Computed values

bilayer of a-Hf0.5Zr0.5O2 on top of a-SiO2, Hf atom (bonded to 5 O at 1.96 to 2.32 Å and 1 Zr at 3.63 Å; 2.1 Å from the defect's centre; 0.9 Å into the amorphous Hf0.5Zr0.5O2 from the interface) at an O vacancy (charge 0; 2.7 Å into the amorphous Hf0.5Zr0.5O2 from the interface) in a stack | HSE06 ΔSCF (remark: atoms' shifts narrowly missed their lab check; one small model of the interface; the frozen core made Hf's shifts 21% too large in test molecules) | EB − ⟨EB⟩ for Hf 4f (average taken inside the amorphous Hf0.5Zr0.5O2 without the defect): -0.93 eV
amorphous HfO2 on amorphous Al2O3, Hf atom (bonded to 7 O at 1.99 to 2.43 Å; 2.7 Å from the defect's centre; 1.0 Å into the amorphous HfO2 from the interface) at interstitial H (charge +1; 0.7 Å into the amorphous HfO2 from the interface) in a stack | r2SCAN ΔSCF on HSE06 geometries (remark: atoms' shifts narrowly missed their lab check; one small model of the interface; includes a wider rearrangement of the stack; the frozen core made Hf's shifts 21% too large in test molecules) | EB(Hf 4f, with defect) − EB(Hf 4f, same atom without defect): 0.27 eV
bilayer of a-HfO2 on top of a-SiO2, Hf atom (bonded to 5 O at 1.99 to 2.15 Å; 4.9 Å from the defect's centre; 0.8 Å into the amorphous HfO2 from the interface) at interstitial O (charge 0; 0.3 Å into the amorphous HfO2 from the interface) in a stack | PBEsol ΔSCF on HSE06 geometries (remark: atoms' shifts narrowly missed their lab check; one small model of the interface; a lower structure may be missing; the frozen core made Hf's shifts 21% too large in test molecules) | EB(Hf 4f, with defect) − EB(Hf 4f, same atom without defect): 0.00 eV | initial-state part of the defect-induced Hf 4f BE shift (same atom, with vs. without the defect): 0.01 eV | final-state component of the Hf 4f CLS vs. the same atom in the defect-free cell: -0.01 eV